{"compound": "Ti2CSi", "space_group": "#166", "system": "-0.8% biaxial strain in the (0001) plane", "method": "SevenNet-l3i5 (machine-learned potential)", "energy relative to the unstrained cell [meV/atom]": 1.471, "mean in-plane stress, positive in tension [GPa]": -2.307}
{"compound": "TlO4Cl", "space_group": "#216", "system": "+1.5% biaxial strain in the (001) plane", "method": "LDA", "energy relative to the unstrained cell [meV/atom]": 1.192, "mean in-plane stress, positive in tension [GPa]": 0.745}
{"compound": "SiGe", "space_group": "#25", "system": "+1.5% biaxial strain in the (001) plane", "method": "r2SCAN", "energy relative to the unstrained cell [meV/atom]": 4.882, "mean in-plane stress, positive in tension [GPa]": 2.318}
{"compound": "3R-MoS2", "system": "+2.4% uniaxial strain along [11-20]", "method": "GFN1-xTB (tight binding)", "remark": "doubtful: it relaxed to a cell whose proportions differ from the given one's by over 8%", "energy relative to the unstrained cell [meV/atom]": 4.088, "uniaxial stress, positive in tension [GPa]": 2.991}